Simulation summary

According to a collision-limit estimate on ωB97M-V//PBE0-D3(BJ), the gas-phase reaction Fe(C6H6)(cod) → Fe(cod) + C6H6 (cod: 1,5-cyclooctadiene) (remark: not checked against measurements; unsure, as CCSD(T) disagrees; spin-contaminated; a ground state's spin is unsure) has an upper bound on log10(k∞/s⁻¹) at 200 °C of 1.6, an upper bound on log10(k∞/s⁻¹) at 300 °C of 4.9 and an upper bound on log10(k∞/s⁻¹) at 400 °C of 7.2. According to RPBE-D3//r2SCAN+rVV10, Cr(CO)6 adsorbed on bare Si(100), with buckled dimers (p(2×2)) (coverage 0.85 per nm², intact) (remark: the same calculation in r2SCAN+rVV10 missed its lab check) has an E_ads (negative for stable adsorption) of -0.07 eV. According to B2GP-PLYP-D3(BJ)//ωB97X-D3(BJ), gas-phase OH⁺ formation via e⁻ + SnH2(OH) → SnH2 + OH⁺ + 2e⁻ (remark: not checked against measurements) has a thermochemical threshold at 0 K of 15.64 eV. At the ωB97M-V//ωB97X-D3(BJ) level, the gas-phase dissociation SiEt(NMe2)2⁺ → SiEt(NMe2) + NMe2⁺ (remark: not checked against measurements; a ground state's spin is unsure; the ion is taken intact, though it has a lower isomer) shows an energy of dissociation at 0 K of 5.97 eV. According to HSE06 at r2SCAN's lattice, chlorine substituting for oxygen neighboring hydrogen in an interstitial position in monoclinic zirconium oxide (P21/c) (charge 0, at a 3-fold site of O, C1 symmetry, local vibrational mode: the 2nd highest of 3) has a harmonic wavenumber for a supercell of 72 lattice sites with single-k-point sampling of 1120 cm⁻¹. According to transition-state theory on r2SCAN+rVV10, the reaction Si-O + H2O → Si-OH + H-O of one molecule with one Si-O bond in amorphous SiO2 (at one 1.65 Å bond picked for a low product, with the attacked Si bonded to 4 O, and the leaving O to 2 Si at an angle of 157° to the bond) (remark: not checked against measurements; a learned potential made the glass; no tunnelling or back reaction) has a base-10 logarithm of the ZPE-inclusive rate prefactor in s⁻¹ at 900 °C of 13.4. At the r2SCAN+rVV10 level, the reaction [C5H7O2]* + Ru(EtCp)2 → EtCp* + [C5H7O2]Ru(EtCp)* (Ru(EtCp)2 = bis(ethylcyclopentadienyl)ruthenium) at a full inhibitor layer of acetylacetone (enol) (bound by Hacac → C5H7O2* + ½ H2; 3.4 per nm²), less one molecule per cell, on TiN(100) (clean surface) (1.78 nm² cell) (remark: not checked against measurements; a structure isn't fully relaxed; from a constrained structure, not a true saddle) shows an ETS − E(separated reactants) of 4.07 eV. According to r2SCAN, tetragonal (P42/nmc) ZrO2 with Gd on 12.5% of the cation sites and Ta on 12.5% of the cation sites (stress-free, one quasi-random Zr24Gd4Ta4O64 cell) (remark: the same calculation in r2SCAN+rVV10 missed its lab check) has a relative energy with respect to the ferroelectric Pca2_1 phase of -18.4 meV per formula unit.